Simulation summary

According to hybrid DFT (HSE06), orthorhombic Rb$_2$AsPSe$_6$ (space group Imm2) (remark: doubtful: the cell and its end members may not have kept one structure) has a ΔE$_{mix}$ vs. Immm RbPSe$_3$ and Immm RbAsSe$_3$ of 0.928 meV/atom.